Computed values

| Formula | Case | Method | Remark | Result |
|---|---|---|---|---|
| gas-phase reaction MoOBr4 + SiH4 → Mo(O)HBr3 + SiH3Br | - | PBE0-D3(BJ) | not checked against measurements | ΔH(298 K) of reaction -31.4 kJ mol⁻¹; entropy of reaction, ΔS_rxn (T = 298 K, P = 1 bar) 31 J/(mol K) |
| the gas-phase reaction Si(CH3)3(N(C(CH3)(NCH3))(CH3)) → Si(CH3)(N(C(CH3)(NCH3))(CH3)) + C2H6 | - | r²SCAN+rVV10//PBE0-D3(BJ) | not checked against measurements | enthalpy change for the reaction at 298 K 167.0 kJ mol⁻¹ |
| the gas-phase silylation MoOF4 + Si2H6 → MoO(SiH3)F3 + SiH3F | - | CCSD(T)//ωB97X-D3(BJ) | not checked against measurements | molar reaction enthalpy Δ_rH at T = 298 K -43.5 kJ mol⁻¹ |
| the gas-phase insertion SiH2I2 + SiCl2 → SiH2ISiCl2I | - | ωB97M-V//ωB97X-D3(BJ) | - | molar reaction enthalpy Δ_rH at T = 298 K -132.5 kJ mol⁻¹; ΔG of reaction at 100 °C and 1 bar -70.6 kJ mol⁻¹; ΔG of reaction at 200 °C and 1 bar -53.2 kJ mol⁻¹; ΔG of reaction at 300 °C and 1 bar -35.8 kJ mol⁻¹; ΔG of reaction at 400 °C and 1 bar -18.5 kJ mol⁻¹ |
| gas-phase reaction GeCl3(NHMe) → GeHCl3 + HN=CH2 | - | r²SCAN-D4//PBE0-D3(BJ) | not checked against measurements | ΔH(298 K) of reaction 135.2 kJ mol⁻¹ |
| gas-phase reaction TiCp2Me2 + H2 → TiCp2HMe + CH4 | - | CCSD(T)//PBE0-D3(BJ) | not checked against measurements | ΔH(298 K) of reaction -44.0 kJ mol⁻¹ |
| SiHCl₃ + SiH₃ → SiHCl₂ + SiH₃Cl (abstraction, gas phase) | - | PBE0-D3(BJ)//ωB97X-D3(BJ) | - | molar reaction enthalpy Δ_rH at T = 298 K 5.1 kJ mol⁻¹ |
| the gas-phase protolysis Nb((CH3)3CN)(N(CH3)2)3 + HCOOH → Nb((CH3)3CN)(N(CH3)2)2(HCOO) + HN(CH3)2 | - | r²SCAN-D4//ωB97X-D3(BJ) | the same calculation in ωB97M-V missed its lab check on transition metals' reaction enthalpies | molar reaction enthalpy Δ_rH at T = 298 K -87.9 kJ mol⁻¹ |
| the gas-phase reaction CH2CHCHCHCCH → CH2CHCHCCCH + H | - | CCSD(T)//PBE0-D3(BJ) | not checked against measurements | enthalpy change for the reaction at 298 K 429.1 kJ mol⁻¹ |
| gas-phase reaction Al(iBu)3 + HF → Al(iBu)2F + isobutane | - | ωB97M(2)//PBE0-D3(BJ) | - | ΔH(298 K) of reaction -196.6 kJ mol⁻¹ |
| the gas-phase reaction Al(N(CH3)2)2(hfac) → Al(N(CH3)2)(hfac) + N(CH3)2 | hfac: hexafluoroacetylacetonate | ωB97M-V//PBE0-D3(BJ) | not checked against measurements | enthalpy change for the reaction at 298 K 288.8 kJ mol⁻¹ |
| gas-phase reaction Ru(dmpd)2 + NH3 → Ru(dmpd)(NH2) + Hdmpd | dmpd: 2,4-dimethylpentadienyl | CCSD(T)//PBE0-D3(BJ) | not checked against measurements | ΔH(298 K) of reaction 185.2 kJ mol⁻¹ |
| gas-phase reaction Ga(iPr-amd)3 + H2O → Ga(OH)(iPr-amd)2 + HiPr-amd | iPr-amd: N,N'-diisopropylacetamidinato | ωB97M(2)//PBE0-D3(BJ) | not checked against measurements | ΔH(298 K) of reaction 2.2 kJ mol⁻¹ |
| ligand-exchange pathway from VCl₄ + AlH₃ to VHCl₃ + AlH₂Cl in the gas phase | - | CCSD(T)//ωB97X-D3(BJ) | not checked against measurements | molar reaction enthalpy Δ_rH at T = 298 K -32.6 kJ mol⁻¹ |
| addition MoOCl₃(g) + CH₃OH(g) → Mo(CH₃O)(OH)Cl₃(g) | - | r²SCAN-D4//ωB97X-D3(BJ) | not checked against measurements | molar reaction enthalpy Δ_rH at T = 298 K -44.7 kJ mol⁻¹ |
| the gas-phase ligand exchange IrCl(CO)3 + Zn(C2H5)2 → Ir(C2H5)(CO)3 + Zn(C2H5)Cl | - | CCSD(T)//ωB97X-D3(BJ) | not checked against measurements | molar reaction enthalpy Δ_rH at T = 298 K -47.8 kJ mol⁻¹ |
| gas-phase ligand exchange Si(CH3)3(N(CH3)2) + AlCl3 → SiCl(CH3)3 + Al(N(CH3)2)Cl2 | - | PBE0-D3(BJ)//ωB97X-D3(BJ) | not checked against measurements | molar reaction enthalpy Δ_rH at T = 298 K -7.1 kJ mol⁻¹ |
| the gas-phase reaction HfCpCl3 + SiH3NHSiH3 → Hf(N(SiH3)2)Cl3 + CpH | second reactant: a molecular model of an imide bridge; surface modeled: silicon nitride | PBE0-D3(BJ)//ωB97X-D3(BJ) | not checked against measurements | molar reaction enthalpy Δ_rH at T = 298 K 74.7 kJ mol⁻¹ |
| reaction HfF₄(g) + SiH₄(g) → Hf(SiH₃)F₃(g) + HF(g) | - | ωB97M-V//ωB97X-D3(BJ) | not checked against measurements | molar reaction enthalpy Δ_rH at T = 298 K 222.0 kJ mol⁻¹; ΔG of reaction at 100 °C and 1 bar 214.0 kJ mol⁻¹; ΔG of reaction at 200 °C and 1 bar 212.1 kJ mol⁻¹; ΔG of reaction at 300 °C and 1 bar 210.0 kJ mol⁻¹; ΔG of reaction at 400 °C and 1 bar 207.9 kJ mol⁻¹ |
| gas-phase reaction MoOF3 + NH3 → MoOF2(NH2) + HF | - | PBE0-D3(BJ) | not checked against measurements | ΔH(298 K) of reaction 21.4 kJ mol⁻¹; entropy of reaction, ΔS_rxn (T = 298 K, P = 1 bar) -14 J/(mol K) |
| the gas-phase reaction SbH2(NHMe) → SbH3 + HN=CH2 | - | r²SCAN-D4//PBE0-D3(BJ) | not checked against measurements | ΔH(298 K) of reaction 91.2 kJ mol⁻¹ |
| the gas-phase reaction Li(NEtMe) → LiH + MeN=CHMe | - | ωB97M-V//PBE0-D3(BJ) in PySCF | not checked against measurements | ΔH(298 K) of reaction 129.3 kJ mol⁻¹ |
| the gas-phase ligand exchange AlH(CH3)2 + BCl3 → AlH(CH3)Cl + BCl2CH3 | - | ωB97M-V//ωB97X-D3(BJ) | not checked against measurements | molar reaction enthalpy Δ_rH at T = 298 K -109.6 kJ mol⁻¹; ΔG of reaction at 100 °C and 1 bar -113.1 kJ mol⁻¹; ΔG of reaction at 200 °C and 1 bar -113.9 kJ mol⁻¹; ΔG of reaction at 300 °C and 1 bar -114.6 kJ mol⁻¹; ΔG of reaction at 400 °C and 1 bar -115.3 kJ mol⁻¹ |
| gas-phase reaction TiEt(NMe2)3 → TiH(NMe2)3 + C2H4 | - | ωB97M-V//PBE0-D3(BJ) | not checked against measurements | ΔH(298 K) of reaction 116.2 kJ mol⁻¹; ΔG_r at 298 K and 1 bar 73 kJ mol⁻¹; ΔG_r at 500 K and 1 bar 43 kJ mol⁻¹; ΔG_r at 700 K and 1 bar 12 kJ mol⁻¹ |